Computed values

the gas-phase dissociative electron attachment e⁻ + HfCl3(NCO) → HfCl2(NCO)⁻ + Cl by PBE0-D3(BJ)//ωB97X-D3(BJ) (remark: not checked against measurements) → reaction threshold energy from thermochemistry at 0 K 4.00 eV
low-density amorphous InGaZnO<sub>4</sub> (4.75 g/cm³), O atom (bonded to 2 In, 1 Ga and 1 Zn; 3.97 Å from the defect) at interstitial H (charge -1; as a hydroxyl; nearest metals Ga at 2.5 Å, Zn at 2.5 Å, Ga at 2.9 Å, Zn at 2.9 Å and Zn at 3.2 Å) by r2SCAN meta-GGA (remark: not checked against measurements; a learned potential made the glass; metals trap two of the electrons, and in HSE06 such forms are almost never as stable as charge +1; includes a lasting rearrangement of the glass; without the cell's charged background, about 0.2 eV higher per unit of positive charge; with the core hole its sign may differ) → initial-state contribution to the O 1s binding energy shift from the average over O atoms in the defect-free film -0.20 eV, initial-state oxygen 1s core-electron binding energy minus that of the same atom without the defect 0.05 eV
orthorhombic silicon carbodiimide nitride (Si<sub>2</sub>CN<sub>4</sub>) (Aea2, No. 41), Al-for-C substitution (Al<sub>C</sub>) by r²SCAN with HSE06 band edges (remark: a further charge may be stable; this method missed its lab check) → highest stable charge state 3 e, lowest stable net charge -1 e
As substituting for N at the 180° domain wall on (10-10) in wurtzite GaN, IDB* (zigzag) domain wall, total defect charge q = 0, one per 99 Å² of wall area, no bowing or kinks during wall motion by LDA on r²SCAN+rVV10 geometries (remark: not checked against measurements) → energy barrier for the domain wall to step through the defect in the easier direction 3.524 eV, migration barrier for the domain-wall step through the defect, harder direction 3.557 eV, overall activation energy for the domain wall to cross the defect, easier direction 3.679 eV, overall energy barrier for the domain wall to pass the defect, harder direction 3.702 eV, domain-wall propagation barrier in the absence of the defect, at equal wall area 3.459 eV
VN (P-6m2), Al on N's site by PBEsol on r²SCAN geometries (remark: not checked against measurements; a structure wasn't relaxed in its final electronic state) → dissolution energy of Al with bulk Al and N<sub>2</sub> as reference states 9.67 eV
Bi-doped Si (Fd-3m, 3.12 at.% substitutional Bi, 1.5×10²¹ cm⁻³), regularly spaced neutral dopants, constrained to the pristine r2SCAN cell, no SO coupling by TASK on r²SCAN geometries (remark: not checked against measurements) → computed E<sub>C</sub> − E<sub>V</sub> of the undoped host 1.024 eV
amorphous WO3 with 4.1 OH per nm² (a model of tungsten's native oxide), reaction Hf(NMe2)4 → HfC8H24N4(H2)* (in which the surface's O-H bond parts, with what it took from the surface in brackets; Hf(NMe2)4 = tetrakis(dimethylamido)hafnium) at a full inhibitor layer of trimethoxy(propyl)silane (bound by Si(nPr)(OMe)3 + H* → SiC5H13O2* + CH4O; 2.0 per nm²), less one molecule per cell,, 1.46 nm² cell, gas at 10 Pa by transition-state theory on r²SCAN+rVV10 (remark: not checked against measurements; from a constrained structure, not a true saddle; one patch of a glass that a learned potential made; the final products' energy is unknown; with estimated vibrations) → log10 of net reaction events per site per second at 150 °C, disregarding competing reactions -38.0, log10 of net reaction events per site per second at 250 °C, disregarding competing reactions -31.8, log10 of net reaction events per site per second at 350 °C, disregarding competing reactions -27.6
dried amorphous SiO2, with strained, exposed Si and 1.4 free OH per nm², Si atom (in H5Si2; bonded to 3 H and Si) of reacted Si2H6 (split into H5Si2 (on O) and H (on Si)), coverage 0.69 per nm² by r²SCAN on r²SCAN+rVV10 geometries (remark: one small patch, and a learned potential made the glass; the surface is metastable, as it has a lower form; other products may be lower) → ground-state partial charge on Si from Bader analysis 2.11 e, atoms-in-molecules (AIM) charge on Si with the core vacancy present and its charge counted 0.88 e, increase in the adsorbate's Bader electron population with the core hole (an overestimate of the charge transfer) 0.11
a-Al<sub>2</sub>O<sub>3</sub> with a surface OH coverage of 7.2 per nm², reaction O-H* + MoCl5 → O-MoCl4* + HCl at a full inhibitor layer of 1,2,4-triazole (bound by triazole + OH* → C2H2N3* + H2O; 2.7 per nm²), 1.11 nm² of surface per supercell by optB88-vdW//r²SCAN+rVV10 (remark: not checked against measurements; one patch of a glass that a learned potential made; the slab has a lower form) → ΔE<sub>TS</sub> (vs. separated reactants) -0.50 eV, activation barrier relative to the adsorbed state 1.26 eV, ΔE<sub>TS</sub>, inhibited minus uninhibited surface, each at its best site 0.73 eV, energy of the adsorbed products relative to the separated reactants -1.37 eV, E(separated products) − E(separated reactants) -1.00 eV
Zr vacancy on Si-terminated C49 ZrSi2(021), ideal bulk-truncated surface by RPBE (remark: the same calculation in r2SCAN missed its lab check on pure metals' adatoms; its lowest form is Si vacancy plus Si on Zr's site; a lower path may exist; a lower form of the defect may exist; may not be converged with the cell's size; another, rearranged cut of this plane is lower; this ideal face wouldn't be stable in equilibrium) → hopping barrier along [100] 2.91 eV, activation energy for diffusion along [100] (formation + migration), stoichiometric crystal at 300 °C 3.54 eV, ΔE<sub>mig</sub> (∥ [100], relative to lowest metastable state on path) 2.26 eV, saddle-point energy for hopping along [100], referenced to the unreconstructed defect 2.46 eV
atomic Br adsorbed on Ir(111), with a quarter layer of O in fcc hollows (2×2), 0.98/nm² coverage by r²SCAN+rVV10 (remark: not checked against measurements) → adsorption energy, negative when adsorption is favourable -2.80 eV, adsorption energy E<sub>ads</sub>, with ½ E(Br<sub>2</sub>) as the adsorbate reference -1.63 eV
a bilayer of WSSe (Se-W-S from the bottom) on WSSe (S-W-Se from the bottom) in AbA BcB stacking, sites lettered from the bottom, anions in capitals by rev-vdW-DF2 (remark: not checked against measurements) → Δφ (electrostatic potential in vacuum, above minus below) -39.1 mV, wavenumber of the rigid-layer shear mode 15.2 cm⁻¹, interlayer breathing mode of rigid layers 26.6 cm⁻¹, VB splitting at K (top two bands) 50 meV, atom-averaged electrostatic potential of the upper layer minus that of the lower layer -37.2 mV